compound & symmetry & system & functional & calculated band gap [eV] \\
\hline
GaInSc$_{2}$N$_{4}$ & #160 & +1.6% [0001] uniaxial strain & DFT (PBEsol) & 0.83 \\
ZrWSi$_{2}$ & #11 & - & HSE12s & 0.00 \\